Calculated properties

We ran DFT-r2SCAN on monoclinic Fe2AsS3 (Pm) and found that its V/N is 14.2 A^3/atom. When PbBiO2At (I4mm) is calculated with DFT-r2SCAN, the V/N is 23.4 A^3/atom. When triclinic Ag3Mo3O9(AsO4) (P-1) is calculated with DFT-r2SCAN, the V/N is 13.4 A^3/atom. We ran r2SCAN+rVV10 on monoclinic KZnAsSe3 (P2_1/m) and found that its V/N is 26.5 A^3/atom. We ran DFT-r2SCAN on tetragonal Pt9InSb2 (P4/mmm) and found that its V/N is 16.5 A^3/atom. We ran r2SCAN+U on rhombohedral La2NiTiO6 (R-3) and found that its V/N is 12.1 A^3/atom. We ran DFT-r2SCAN on orthorhombic Ti3MoAu (Cmcm) and found that its V/N is 16.1 A^3/atom. We ran DFT-r2SCAN on orthorhombic La5CoAu2N (Cmc2_1) and found that its V/N is 27.3 A^3/atom. When rhombohedral Pb4SeS3 (R-3m) is calculated with r2SCAN+rVV10, the V/N is 26.9 A^3/atom. We ran r2SCAN+rVV10 on orthorhombic Ba3Ni (Cmmm) and found that its V/N is 47.6 A^3/atom. We ran r2SCAN+rVV10 on triclinic C8H9FN6O (P-1) and found that its V/N is 8.9 A^3/atom. We ran DFT-r2SCAN on tetragonal Cs3SrAg2(SCN)7 (I-42m) and found that its V/N is 23.1 A^3/atom.